Calculated properties

Within PBE+D3(BJ), the (1 1 0) face of NaLiSiH6 (No. 216) (7.5 Å film) is found to have an ionization energy of 4.59 eV.